Computed values

Crystal, Symmetry, Case, Functional, Ionization energy [eV]
BaMnB2O5, P21/c, "(001) surface, ending in Mn over O, from the bulk band edges", hybrid DFT (HSE06), 5.3
C2H8Cl2CuN4, C2/c, "(100) face, H-terminated, with H, C, H, H and H beneath, from the bulk band edges", r2SCAN+rVV10, 5.4
C26H28CdN4O8, P-1, "(010) face, H-terminated, with a half-occupied layer of H, CH, C2ON, CH (out of CH2), H (out of CH2), C, C, C, C, H, a half-occupied layer of H, CN and H beneath, from the bulk band edges", hybrid DFT (HSE06), 5.0
SrS3, Aea2, "(011) surface, ending in S over 2 S, from the bulk band edges", hybrid DFT (HSE06), 4.8
YBi(AsO4)2, I-4m2, "(101) surface, ending in Bi over 2 O, from the bulk band edges", DFT (r2SCAN), 6.0
Cu2O4Y, I4_1/a, "(101) face, O-terminated, with YO beneath, from the bulk band edges", hybrid DFT (HSE06), 6.3
CdS2Zn, I-42d, "(001) face, terminated by Cd (out of CdZn), with 2 S beneath, from the bulk band edges", hybrid DFT (HSE06), 6.0
monoclinic wolframite-type CuO4W, -, "(011) face, O-terminated, with Cu beneath, from the bulk band edges", DFT (r2SCAN), 6.3